Q: What does r2SCAN give for orthorhombic Ca$_3$In$_4$Sn [Cmcm, #63]?
A: The absorptive part of the interband relative permittivity at 3 eV is 15 and the absorptive part of the interband relative permittivity at 5 eV is 4.5.

Task: estimate the r2SCAN result for rhombohedral VMn$_{11}$Ga$_2$Al$_2$ [R$\bar{3}$m, #166].
Answer: NN Mn–Mn separation 2.61 Å, minimum Mn–Ga interatomic distance 2.62 Å, minimum V–Mn interatomic distance 2.63 Å and minimum Mn–Al interatomic distance 2.65 Å

Task: estimate the r2SCAN result for Pd3AuZn4 [P4/mmm].
Answer: color coordinate L* 83, a* value 4, CIELAB b* 14 and CIELAB chroma C* 14

Q: What does r2SCAN give for tetragonal CaZnAl$_3$ [I$\bar{4}$m2, #119]?
A: The ρλ figure of merit along the worst transport axis is 50.0 ×10⁻¹⁶ Ω m².

Task: estimate the r2SCAN result for hexagonal PdV$_4$S$_8$ [P6$_3$/mmc, #194].
Answer: cell volume per atom 16.6 Å³ per atom

Q: What does r2SCAN give for rhombohedral Sc$_4$NiIr$_2$Zn [R$\bar{3}$m, #166]?
A: The heat of formation is -0.80 eV/atom.

Task: estimate the r2SCAN+rVV10 shifted to the HSE06 gap result for monoclinic NpCCl [C2/m, #12].
Answer: static refractive index n(0) 3.97, high-frequency dielectric constant ε$_∞$ 15.8, index of refraction at 589 nm 3.21, long-wavelength refractive-index anisotropy 1.651, 589 nm birefringence 1.719 and energy at which direct absorption first reaches 1 per micrometre 0.52 eV

Task: estimate the r2SCAN result for Nb4Cr5MnFe2 [Amm2].
Answer: Nb 4d PDOS at E$_F$ (states/eV/Nb atom) 0.76, Cr 3d PDOS at E$_F$ (states/eV/Cr atom) 0.86, Mn 3d PDOS at E$_F$ (states/eV/Mn atom) 0.64 and Fe 3d PDOS at E$_F$ (states/eV/Fe atom) 0.76

Task: estimate the r2SCAN+rVV10 result for rhombohedral TlSbTeSe [R3m, #160].
Answer: calculated VBM–CBM gap 0.16 eV

Q: What does r2SCAN give for trigonal TaCo$_3$Ga$_2$ [P$\bar{3}$m1, #164]?
A: The absorptive part of the interband relative permittivity at 3 eV is 26 and the absorptive part of the interband relative permittivity at 5 eV is 12.

Q: What does r2SCAN give for cubic TiMnRuRh [F$\bar{4}$3m, #216]?
A: The minimum Mn–Ru interatomic distance is 2.64 Å and the minimum Ti–Rh interatomic distance is 2.64 Å.

Task: estimate the r2SCAN result for MgAgSn2 [P4/mmm].
Answer: heat of formation 0.03 eV/atom